Simulation summary

When HNMe2 adsorbed on a free sheet of graphene (coverage 0.77 per nm², intact) is calculated with r2SCAN+rVV10, the shortest non-bonded adsorbate N to surface C distance is 3.27 Å and the largest C-H bond length change, adsorbed minus free molecule is -0.011 Å.